{"compound": "tetragonal RuPdP", "space_group": "P4/nmm", "system": "in the unit cell of CoPdP", "method": "HSE06", "calculated E_gap [eV]": 0.00}